ferroelectric orthorhombic hafnium oxide, hydrogen at an interstitial site neighboring a carbon atom occupying an oxygen lattice site (H<sub>i</sub>–C<sub>O</sub>), charge 0, spin 1/2, on the O site with 3 Hf at a mean 2.10 Å, about C1 symmetry, nucleus: O with 3 Hf at 2.04 to 2.19 Å, 2.62 Å from the atom with the most spin by HSE06 (remark: this charge is never the stable one; the electron may be partly the host's own) => net p spin on the atom (in its PAW sphere) 0.045 electrons
2H-aluminum nitride, ruthenium atom occupying an aluminum lattice site (RuAl), charge -1, spin 1, about C3v symmetry, nucleus: N with 3 Al at 1.82 to 1.85 Å and 1 Ru at 2.12 Å, 2.12 Å from the atom with the most spin, mean of 3 alike by HSE06 (remark: the ground state is unsure) => net p spin on the atom (in its PAW sphere) 0.047 electrons
beta-Ga2O3 (space group C2/m), Al on Ga's site next to Li on Ga's site, charge +1, spin 3/2, on the Ga site with 4 O at a mean 1.84 Å and the Ga site with 6 O at a mean 2.00 Å, about C1 symmetry, nucleus: O with 2 Ga at 1.90 to 2.01 Å and 1 Li at 1.92 Å, 2.97 Å from the atom with the most spin by HSE06 (remark: the ground state is unsure) => net p spin on the atom (in its PAW sphere) 0.666 electrons
baddeleyite (zirconia), tin atom occupying a zirconium lattice site (SnZr), charge -1, spin 1/2, about C1 symmetry, nucleus: O with 3 Zr at 2.13 to 2.21 Å and 1 Sn at 2.32 Å, 2.32 Å from the atom with the most spin by HSE06 (remark: this charge is never the stable one) => net p spin on the atom (in its PAW sphere) 0.055 electrons